Simulation summary

non-crystalline In-Ga oxide of metal composition In:Ga = 1:2, O atom (of those within 4 Å) whose 1s level changes most at an O vacancy holding one H (charge +1) | LAK on r²SCAN geometries (remark: such values missed their lab check; a learned potential made the glass; some sites aren't minima in HSE06; some sites include a lasting rearrangement of the glass) | size of the quadrupole coupling C_Q of ¹⁷O (mean over 24 sites): 4.56 MHz | size of the quadrupole coupling C_Q of ¹⁷O (lowest of 24 sites): 2.01 MHz | size of the quadrupole coupling C_Q of ¹⁷O (highest of 24 sites): 6.39 MHz | scatter (1σ) of the size of the quadrupole coupling C_Q of ¹⁷O (over 24 sites): 1.19 MHz | size of the quadrupole coupling C_Q of ¹⁷O (mean over the 6 sites where it's bonded to 3 Ga): 5.18 MHz | size of the quadrupole coupling C_Q of ¹⁷O (mean over the 3 sites where it's bonded to 2 In and 1 Ga): 5.13 MHz